Computed values

LAK on r²SCAN geometries predicts that an In atom (bonded to 7 O; to 6 O without the defect; 3.19 Å from the defect) at an O vacancy with one H 3.7 Å away (charge -1; as H on metal; the missing O was bonded to 3 In; the metals nearest to the vacant site are In at 1.9 Å, In at 2.0 Å, In at 2.4 Å, In at 2.7 Å and Zn at 4.0 Å) in a-InZnO (In:Zn = 5:1) (remark: such values missed their lab check, which had only other elements; a learned potential made the glass; the structure isn't a minimum in HSE06; it may ionize in a larger cell; metals trap two of the electrons, and in HSE06 such forms are almost never as stable as charge +1) has a ¹¹⁵In nuclear quadrupole coupling constant (C_Q) of 212 MHz.

HSE06 on r²SCAN geometries predicts that an O atom (bonded to 3 In; 3.65 Å from the defect) at interstitial H (charge -1; as a hydroxyl; nearest metals In at 2.3 Å, In at 2.7 Å, In at 2.7 Å, In at 2.8 Å and In at 3.1 Å) in amorphous In2O3 (remark: such values missed their lab check; a learned potential made the glass; it may ionize in a larger cell; metals trap two of the electrons, and in HSE06 such forms are almost never as stable as charge +1; includes a lasting rearrangement of the glass) has a ¹⁷O C_Q of 4.85 MHz.

r2SCAN predicts that a Ga atom (bonded to 4 O at 1.82 to 1.89 Å) in amorphous indium gallium zinc oxide with an atomic ratio of In:Ga:Zn = 3:2:1 (melt-quench model no. 8, without defects) (remark: such values missed their lab check; a learned potential made the glass) has a nuclear quadrupole coupling constant C_Q of ⁷¹Ga of 10.5 MHz and an EFG tensor asymmetry of 0.72.

HSE06 on r²SCAN geometries gives ZnSe (F-43m) with 6.25% of the Zn atoms replaced by Li (1.4×10²¹ cm⁻³) (periodically repeated neutral dopants, lattice constants fixed at the undoped r2SCAN values, no SOC) (remark: this method missed its lab check) a computed ΔE_g (undoped host, same hole density, jellium background) of 0.000 eV, an increase in the optical gap ΔE_g,opt (undoped host, equal hole density in jellium) of 0.448 eV, a hole optical mass in the jellium-doped pure host at equal carrier density of 0.691 mₑ and an unscreened plasma energy of the undoped host at the same hole concentration with a jellium background of 1.66 eV.

ωB97M-V/SMD//B3LYP-D4 with no outer waters gives the aqueous species Ba(C2O4)(OH)(H2O)6⁻ (distorted dodecahedral, singlet, ligand bound by 1 carboxyl O; ligand, in any protonation state: oxalate) an intrinsic atomic orbital (IAO) charge of the Ba atom of 1.83 e, a total IAO charge on the oxalate ligand of -1.76 e, a mean IAO partial charge on the H₂O ligands of -0.04 e, a hydroxo ligand charge q(OH) from IAO population analysis of -0.82 e and a most positive H atomic charge (IAO) of 0.423 e.

r²SCAN+rVV10 gives the band of the bend of CH bonded to two C, Ir and Pt (mixed with the C-C stretch of CH bonded to two C, Ir and Pt; C-C stretch of C bonded to three C and Pt; the highest in wavenumber of 5 such; one mode per cell) at the reacting site after the step Pt(MeCp)Me3 → C9H15Pt* + H* (Pt(MeCp)Me3 dissociates at a C-H bond of the ring's methyl) on bare iridium (111) substrate (supercell cross-section 1.0 nm²) (remark: the product may have lower forms) a relative weight of the specified vibration in the band of 33 %.

r2SCAN gives diffusion of hydrogen atoms along the Σ9 coincidence-site-lattice symmetric tilt boundary (221)[1-10] in fcc copper (remark: this method missed its lab check) an Arrhenius activation energy for diffusion along [1-10], including any point-defect formation term of 0.16 eV, an Arrhenius activation energy for diffusion along [11-4], including any point-defect formation term of 0.42 eV, a minimum activation energy over directions, referenced to bulk diffusion of -0.20 eV and a lowest grain-boundary diffusion activation energy relative to bulk, including the segregation energy of -0.40 eV.

ωB97M-V//ωB97X-D3(BJ) gives the gas-phase dissociation In(NMe3)⁻ (in loosely held pieces) → In⁻ + NMe3 (remark: not checked against measurements; an atom's spin-orbit lowering may be too small) a dissociation energy at 0 K of 0.11 eV.

r²SCAN ΔSCF on r²SCAN+rVV10 geometries predicts that a surface O atom (bonded to Mo of the adsorbate; 0.1 Å above the adsorbate-free surface's top heavy atom) beside intact adsorbed MoF6 on clean β-Ga2O3(010) surface (adsorbate coverage of 0.73 per nm²) (remark: its lab check passed, but had no case like this; the surface is metastable, as it has a lower form; partly dissociated, with a bond stretched by over 18%; at best metastable, as a reacted form is lower; a bond of the surface opens; less sure, as electrons probably drifted into a level that the hole pulls down) has an O 1s core-level binding energy (CLBE, from the surface's pre-adsorption vacuum level, aligned to one measured peak) of 537.08 eV, an O 1s chemical shift referenced to the substrate's own O 1s line of 0.74 eV and a core-hole screening contribution to the O 1s BE shift relative to the substrate signal of -0.36 eV.

DD-PBE0 on HSE06 geometries predicts that B at the Al position complexed with B at the Al position in wurtzite AlN (P63mc, no. 186) (charge +1, spin 1/2, about C1 symmetry, nucleus: Al with 4 N at 1.85 to 1.96 Å, 1.96 Å from the atom with the most spin) has a quadrupole coupling constant C_Q(²⁷Al) of 6.88 MHz and a local spin population from Voronoi analysis of 0.002 electrons.

r2SCAN predicts that P_Mo substitutional defect at the coincidence-site interface of tetragonal-phase MoSi2(110) and N-terminated WC-structured TaN(0001) (lowest-energy site, one solute atom per 0.71 nm², 4:9 surface unit cell match, twist angle 0.1°, TaN strain 2.8% and 2.5%) (remark: an idealized interface, with no sites tried inside the TaN) has a shortest P–N interatomic distance involving the solute of 1.66 Å, a shortest P–Si interatomic distance involving the solute of 2.27 Å, a Bader charge on the P solute atom of -0.04 e and an atomic volume of the P solute (Voronoi) of 13.4 Å³.

HSE06 ΔSCF on r²SCAN geometries gives Cu at an interstitial site complexed with Lu at the Hf position in monoclinic HfO2 (charge 0, atom: Cu with 4 O at 1.89 to 2.38 Å, 3 Hf at 2.60 to 2.83 Å and 1 Lu at 2.70 Å, part of the defect) (remark: such values missed their lab check, which had only other elements) a ΔE_B(Cu 2p) relative to Cu_Hf (q = -3) of 3.07 eV.

RPBE//rev-vdW-DF2 predicts that the reaction Hf(CH3)Cp2* → HfCp2* + CH3* on Si-terminated HfSi(210) (axes b < c < a) (remark: the top lies below the separated reactants or products) has a forward barrier E_a,fwd, referenced to the adsorbed reactant of 0.56 eV.

transition-state theory on rev-vdW-DF2//r²SCAN+rVV10 predicts that the reaction O-AlMe(OH)* + H2O → O-Al(OH)2* + CH4 (co-reactant's ligand exchange; following O-H* + AlMe3 → O-AlMe2* + CH4 and then O-AlMe2* + H2O → O-AlMe(OH)* + CH4; the grafted Al is bonded to one O and one OH of the surface) on α-cristobalite SiO2(101) with a single-silanol surface concentration of 4.9 × 10¹⁴ cm⁻² (slab area 1.63 nm² per cell) (remark: r2SCAN+rVV10 missed its lab check on barriers) has a base-10 logarithm of the forward reaction rate (s⁻¹ per vacant site) for the gaseous reactant at 1 Torr and 200 °C of -1.0, a base-10 logarithm of the forward reaction rate (s⁻¹ per vacant site) for the gaseous reactant at 1 Torr and 300 °C of -0.6, a base-10 logarithm of the forward reaction rate (s⁻¹ per vacant site) for the gaseous reactant at 1 Torr and 400 °C of -0.3, a log10 of the first-order rate constant in s⁻¹ for barrier crossing from the adsorbed state at 100 °C of -2.9, a log10 of the first-order rate constant in s⁻¹ for barrier crossing from the adsorbed state at 200 °C of 0.4 and a log10 of the first-order rate constant in s⁻¹ for barrier crossing from the adsorbed state at 300 °C of 2.5.

r²SCAN on HSE06 geometries gives Ti at the Hf position complexed with P at the Si position in tetragonal HfO4Si (I41/amd, no. 141) (charge -1, spin 1, about Cs symmetry, nucleus: Ti with 7 O at 2.13 to 2.46 Å, part of the defect and with the most spin) a local spin population from Voronoi analysis of 1.694 electrons.

r2SCAN predicts that an O atom (bonded to 2 In and 1 Ga; 3.15 Å from the defect) at interstitial H (charge -1; as a hydroxyl; nearest metals Ga at 2.4 Å, Zn at 2.4 Å, In at 2.7 Å, Ga at 3.0 Å and Ga at 3.0 Å) in amorphous indium gallium zinc oxide with an atomic ratio of In:Ga:Zn = 1:3:2 (remark: not checked against measurements; a learned potential made the glass; metals trap two of the electrons, and in HSE06 such forms are almost never as stable as charge +1; without the cell's charged background, about 0.2 eV higher per unit of positive charge; with the core hole its sign may differ) has a ΔE_B(O 1s, initial state) with respect to the pristine-film O average of -0.54 eV and a change in the atom's initial-state O 1s binding energy on introducing the defect of -0.08 eV.